Calculated properties

Crystal & Space group & System & Functional & Remark & Result \\
\hline
Co3NiSi8 & I4/mmm & neutral O interstitial, 24-atom cell & DFT-PBE & - & average DOS within approximately ±0.4 eV of the Fermi level 0.238 states/eV per atom \\
CsCl-type ScCu & - & Ta$_{\mathrm{Sc}}$ center, 1 out of 16 & DFT-r2SCAN & - & average DOS within approximately ±0.4 eV of the Fermi level 0.725 states/eV per atom \\
trigonal HfNbSnS$_6$ & P3m1 & Ta$_{\mathrm{Hf}}$ center, 1 out of 4 & PBE+D3(BJ) & - & average DOS within approximately ±0.4 eV of the Fermi level 0.298 states/eV per atom \\
A15 Mo$_3$Os & Pm$\bar{3}$n & Pt$_{\mathrm{Os}}$ center, 1 out of 8 & DFT-PBEsol & - & average DOS within approximately ±0.4 eV of the Fermi level 0.969 states/eV per atom \\
Ru & Fm-3m & Ni substituting for Ru, 1 in 27 & DFT-PBE & - & average DOS within approximately ±0.4 eV of the Fermi level 1.075 states/eV per atom \\
rhombohedral Ba$_4$SrAl$_9$ & R3m & - & DFT-PBE & - & average DOS within approximately ±0.4 eV of the Fermi level 0.495 states/eV per atom; Sr$_5$Al$_9$–Ba$_5$Al$_9$ mixing energy (R$\bar{3}$m endmembers as reference) -3.627 meV atom⁻¹ \\
IrCo3 & Cmmm & Zn substituting for Co (next to 8 Co and 4 Ir), 16.7% Zn & DFT-PBEsol & - & average DOS within approximately ±0.4 eV of the Fermi level 1.445 states/eV per atom; spin polarization near E$_F$ -37.88 %; total magnetic moment per cell 7.423 μ_B; largest atomic spin magnetic moment 1.643 μ_B \\
tetragonal LaIrSi$_3$ & I4mm & Ge$_{\mathrm{Si}}$ center (5-fold site), 1 out of 15 & DFT-PBEsol & - & average DOS within approximately ±0.4 eV of the Fermi level 0.316 states/eV per atom \\
rhombohedral PdZnAl$_4$ & R$\bar{3}$m & Pd$_{\mathrm{Zn}}^{0}$ center, 24 atoms per supercell & DFT-PBEsol & - & average DOS within approximately ±0.4 eV of the Fermi level 0.320 states/eV per atom \\
tetragonal AgCuIn$_4$ & I422 & Ni$_{\mathrm{Cu}}$ center, 1 out of 4 & DFT-r2SCAN & - & average DOS within approximately ±0.4 eV of the Fermi level 0.371 states/eV per atom \\
alpha-Nb$_2$C & Pnma & B$_{\mathrm{i}}^{0}$ center, 24 atoms per supercell & DFT-PBEsol & - & average DOS within approximately ±0.4 eV of the Fermi level 0.407 states/eV per atom \\
tetragonal RbHg$_4$As$_3$ & P4/mmm & Se$_{\mathrm{As}}$ center (1-fold site), 16.7% Se doping & WC & - & average DOS within approximately ±0.4 eV of the Fermi level 0.354 states/eV per atom \\
orthorhombic Fe$_2$Co$_2$PtNi$_7$ & Pmm2 & Cu$_{\mathrm{Ni}}$ center (site 4 of 7), 14.3% Cu doping & DFT-PBEsol & - & average DOS within approximately ±0.4 eV of the Fermi level 0.990 states/eV per atom; spin polarization near E$_F$ -60.25 %; total magnetic moment per cell 13.25 μ_B; largest atomic spin magnetic moment 2.844 μ_B \\
orthorhombic Al$_2$Cu & Immm & Sn$_{\mathrm{Al}}$ center, 1 out of 18 & DFT (LDA) & - & average DOS within approximately ±0.4 eV of the Fermi level 0.336 states/eV per atom \\
ZrSnS$_2$Te$_2$ & - & isolated sheet & PW91 & - & average DOS within approximately ±0.4 eV of the Fermi level 0.297 states/eV per atom \\
Hf2Pd & I4/mmm & - & DFT-r2SCAN & - & average DOS within approximately ±0.4 eV of the Fermi level 0.625 states/eV per atom \\
cubic Nb$_3$As & Pm$\bar{3}$n & Ge$_{\mathrm{As}}$ center, 12.5% Ge doping & TPSS & - & average DOS within approximately ±0.4 eV of the Fermi level 0.772 states/eV per atom \\
MoN & P63/mmc & neutral N vacancy, 32-atom cell & LAK & - & average DOS within approximately ±0.4 eV of the Fermi level 0.412 states/eV per atom \\
monoclinic CSi$_3$ & Pm & V$_{\mathrm{Si}}^{0}$ center (site 2 of 9), 24 atoms per supercell & DFT (LDA) & - & average DOS within approximately ±0.4 eV of the Fermi level 0.187 states/eV per atom \\
hexagonal TaNbC$_2$ & P$\bar{6}$m2 & biaxially strained by +1.5% in the (0001) plane & TPSS & - & average DOS within approximately ±0.4 eV of the Fermi level 0.783 states/eV per atom \\
monoclinic NbPSe & C2/m & - & DFT-PBE & doubtful: the average over energy may be far from the value at the Fermi level itself, and can even change the other way & average DOS within approximately ±0.4 eV of the Fermi level 0.501 states/eV per atom \\
trigonal Hf$_2$CN & P$\bar{3}$m1 & V$_{\mathrm{Hf}}^{0}$ center, 36 atoms per supercell & DFT-r2SCAN & - & average DOS within approximately ±0.4 eV of the Fermi level 0.255 states/eV per atom \\
tetragonal BaIn$_4$Si$_3$ & P4/mmm & - & DFT-PBEsol & - & average DOS within approximately ±0.4 eV of the Fermi level 0.488 states/eV per atom \\
cubic Th$_3$ScAs$_4$ & Pm$\bar{3}$m & - & DFT-r2SCAN & - & average DOS within approximately ±0.4 eV of the Fermi level 0.565 states/eV per atom; highest Γ-point phonon frequency of the simulation cell 202.7 cm^-1 \\